{"compound": "reaction Ti(N(CH3)2)2(NH2)(Cp)* → Ti(N(CH3)2)(NH2)(Cp)* + N(CH3)2* on N/Ti-terminated TiN(100)", "method": "harmonic transition-state theory on optB88-vdW//rev-vdW-DF2", "remark": "the same calculation in rev-vdW-DF2 missed its lab check on barriers; the barrier may be too low, as DFT didn't follow the whole path", "log₁₀ of the forward rate constant kf (s⁻¹) at 200 °C": 8.2, "log₁₀ of the forward rate constant kf (s⁻¹) at 300 °C": 9.0, "log₁₀ of the forward rate constant kf (s⁻¹) at 400 °C": 9.6, "log10 of the reverse rate coefficient in s⁻¹ per surface site at 300 °C, for unit coverages of the reacting species": 2.5}
{"compound": "reaction MoHCp2* → MoH(Cp)* + (Cp)* on Mo(111)", "method": "harmonic transition-state theory on r²SCAN+rVV10//rev-vdW-DF2", "remark": "the same calculation in rev-vdW-DF2 missed its lab check on barriers; the barrier may be too low, as DFT didn't follow the whole path; the barrier may be far too high, as the path may not begin at the reactant's lowest pose", "log₁₀ of the forward rate constant kf (s⁻¹) at 200 °C": 6.6, "log₁₀ of the forward rate constant kf (s⁻¹) at 300 °C": 7.5, "log₁₀ of the forward rate constant kf (s⁻¹) at 400 °C": 8.2, "log10 of the reverse rate coefficient in s⁻¹ per surface site at 300 °C, for unit coverages of the reacting species": 1.7}
{"compound": "reaction Ta(N(CH3)2)2(NH2)* → Ta(HN(CH3)2)(N(CH3)2)(NH)* on N-terminated ε-TaN(10-11)", "method": "harmonic transition-state theory on rev-vdW-DF2", "remark": "this method missed its lab check on barriers", "log₁₀ of the forward rate constant kf (s⁻¹) at 200 °C": 3.0, "log₁₀ of the forward rate constant kf (s⁻¹) at 300 °C": 4.7, "log₁₀ of the forward rate constant kf (s⁻¹) at 400 °C": 5.9, "log₁₀ of the backward rate constant kb (s⁻¹) at 300 °C": 3.8}
{"compound": "cleavage of adsorbed cyclo[CH(SiCl)CHCHCHCH] into adsorbed cyclopentadienyl and adsorbed SiCl on the mixed Co/Si-terminated CoSi2(110) surface", "method": "harmonic transition-state theory on RPBE//rev-vdW-DF2", "log₁₀ of the forward rate constant kf (s⁻¹) at 200 °C": 7.2, "log₁₀ of the forward rate constant kf (s⁻¹) at 300 °C": 8.4, "log₁₀ of the forward rate constant kf (s⁻¹) at 400 °C": 9.3, "log10 of the reverse rate coefficient in s⁻¹ per surface site at 300 °C, for unit coverages of the reacting species": 3.5}
{"compound": "H transfer from adsorbed cyclo[CH2CHCHCHCHCHCHCH] to the Si-terminated PtSi(011) surface (indexed with b < a < c) to form adsorbed cyclo[CCH2CHCHCHCHCHCH]", "method": "harmonic transition-state theory on optB88-vdW//rev-vdW-DF2", "remark": "the same calculation in rev-vdW-DF2 missed its lab check on barriers", "log₁₀ of the forward rate constant kf (s⁻¹) at 200 °C": 3.5, "log₁₀ of the forward rate constant kf (s⁻¹) at 300 °C": 5.3, "log₁₀ of the forward rate constant kf (s⁻¹) at 400 °C": 6.6, "log10 of the reverse rate coefficient in s⁻¹ per surface site at 300 °C, for unit coverages of the reacting species": 0.8}
{"compound": "dissociation of adsorbed SiHF2 into adsorbed SiF2 and an adsorbed H atom on Si-terminated MnP-type RhSi(011) (axes b < a < c)", "method": "harmonic transition-state theory on r²SCAN+rVV10//rev-vdW-DF2", "remark": "the same calculation in rev-vdW-DF2 missed its lab check on barriers", "log₁₀ of the forward rate constant kf (s⁻¹) at 200 °C": 10.6, "log₁₀ of the forward rate constant kf (s⁻¹) at 300 °C": 11.1, "log₁₀ of the forward rate constant kf (s⁻¹) at 400 °C": 11.5, "log10 of the reverse rate coefficient in s⁻¹ per surface site at 300 °C, for unit coverages of the reacting species": 8.9}
{"compound": "reaction RhO(MeCp)* → RhO* + (MeCp)* on Rh(111)", "method": "harmonic transition-state theory on rev-vdW-DF2", "remark": "this method missed its lab check on barriers; close to its periodic image, so may depend on the cell's size; DFT didn't follow the whole path", "log₁₀ of the forward rate constant kf (s⁻¹) at 200 °C": 5.0, "log₁₀ of the forward rate constant kf (s⁻¹) at 300 °C": 6.1, "log₁₀ of the forward rate constant kf (s⁻¹) at 400 °C": 7.0, "log10 of the reverse rate coefficient in s⁻¹ per surface site at 300 °C, for unit coverages of the reacting species": 8.0}
{"compound": "SiI3* → SiI2* + I* on the Si-terminated tetragonal WSi2(112) surface", "method": "harmonic transition-state theory on optB88-vdW//rev-vdW-DF2", "remark": "the same calculation in rev-vdW-DF2 missed its lab check on barriers", "log₁₀ of the forward rate constant kf (s⁻¹) at 200 °C": 9.3, "log₁₀ of the forward rate constant kf (s⁻¹) at 300 °C": 10.0, "log₁₀ of the forward rate constant kf (s⁻¹) at 400 °C": 10.5}